First-principles data

DFT-r2SCAN run on InGaZnO4 quenched into the amorphous state at 3 K ps⁻¹, O atom (bonded to 2 Ga and 1 Zn; 3.44 Å from the defect) at interstitial H (charge +1; as a hydroxyl; nearest metals Zn at 2.3 Å, In at 2.7 Å, In at 2.7 Å, In at 2.8 Å and Zn at 3.0 Å) (remark: not checked against measurements; a learned potential made the glass; without the cell's charged background, about 0.2 eV higher per unit of positive charge; with the core hole its sign may differ) finished: initial-state O 1s binding-energy shift (relative to its element's mean in the defect-free film) = 0.33 eV, initial-state O 1s binding-energy shift (relative to the same atom without the defect) = 0.47 eV